| Compound | Symmetry | Method | Result |
|---|---|---|---|
| ordered Mg0.25Zn0.75S0.25Te0.25Se0.5 | Pmm2 | r2SCAN | frequency of the highest optical mode at Γ in the computed cell 307.3 cm-1; mixing energy relative to MgZn3SSe3 and MgZn3STe3 in the Pmm2 structure 14.80 meV/atom |
| K2AuBrCl3 | Amm2 | r2SCAN | frequency of the highest optical mode at Γ in the computed cell 262.4 cm-1; mixing energy relative to K2AuBr4 and K2AuCl4 in the P4/mmm structure -0.022 meV/atom |
| Sc3GaO6 | R-3 | PBEsol | frequency of the highest optical mode at Γ in the computed cell 675.5 cm-1 |
| M-type lutetium tantalate | - | HSE06 | frequency of the highest optical mode at Γ in the computed cell 834.1 cm-1 |
| AlInS3 | Cc | PBEsol | frequency of the highest optical mode at Γ in the computed cell 497.7 cm-1; mixing energy relative to In2S3 and Al2S3 in the I41md structure -5.502 meV/atom |
| Cu3O | P-31m | MACE-MPA-0 (machine-learned potential) | frequency of the highest optical mode at Γ in the computed cell 376.7 cm-1 |
| RbNaS | P4/nmm | r2SCAN | frequency of the highest optical mode at Γ in the computed cell 231.9 cm-1 |
| RbO | Cmce | PBEsol | frequency of the highest optical mode at Γ in the computed cell 840.8 cm-1 |